Simulation summary

rev-vdW-DF2 gives gamma-nickel a d_min(Ni-Ni) of 2.473 Å.
r2SCAN gives nickel monoaluminide (space group Pm-3m, No. 221) (tensile loading in the [100] direction, uniaxial stress state) (remark: past the first instability in r2SCAN) a shortest interatomic distance d(Ni–Ni) at the highest stress for pairs that were neighbours before straining of 2.53 Å, a longest Ni–Ni bond length at peak stress (bonds as defined in the unstrained crystal) of 4.58 Å, a shortest interatomic distance d(Al–Al) at the highest stress for pairs that were neighbours before straining of 2.53 Å, a longest Al–Al bond length at peak stress (bonds as defined in the unstrained crystal) of 4.58 Å, a shortest Ni–Al bond length at peak stress among bonds present in the unstrained crystal of 2.9 Å and a largest separation of initially neighbouring nickel and aluminum atoms at the highest stress reached of 2.90 Å.
r2SCAN gives the (102) twin boundary of NiSi with the MnP structure a smallest distance between two Ni atoms of 2.59 Å, a shortest Ni-Si contact of 2.23 Å and a smallest distance between two Si atoms of 2.34 Å.
r2SCAN gives the Σ83 (119)[1-10] symmetric tilt grain boundary in fluorite NiSi2 a smallest distance between two Ni atoms of 2.36 Å, a shortest Ni-Si contact of 2.22 Å and a smallest distance between two Si atoms of 2.32 Å.
rev-vdW-DF2 gives NiP (space group Pbca) a d_min(Ni-Ni) of 2.530 Å, a nearest Ni–P separation of 2.244 Å and a d_min(P-P) of 2.441 Å.